{"formula": "AlBN2", "sg": "P-4m2, #115", "case": "at 5 GPa", "xc": "r2SCAN", "volumetric change [%]": -1.742}
{"formula": "ordered Ga0.2In0.8As0.6P0.4", "sg": "R3m, #160", "case": "at 2 GPa", "xc": "r2SCAN", "volumetric change [%]": -2.914}
{"formula": "AgIn3As2S2", "sg": "P-4m2, #115", "case": "at 1.5 GPa", "xc": "HSE06", "volumetric change [%]": -2.481}
{"formula": "ordered Ge0.5Si0.5C", "sg": "R3m, #160", "case": "at 20 GPa", "xc": "r2SCAN", "volumetric change [%]": -8.556}
{"formula": "SnGe5", "sg": "P3m1", "case": "at 3 GPa", "xc": "r2SCAN", "volumetric change [%]": -4.210}
{"formula": "La3LuO6", "sg": "P3m1, #156", "case": "at 15 GPa", "xc": "HSE06", "volumetric change [%]": -9.507}
{"formula": "GaPSe4", "sg": "P-42c, #112", "case": "at 1.5 GPa", "xc": "HSE06+D3", "volumetric change [%]": -8.931}
{"formula": "InGaN2", "sg": "P3m1", "case": "at 1.5 GPa", "xc": "r2SCAN", "volumetric change [%]": -0.914}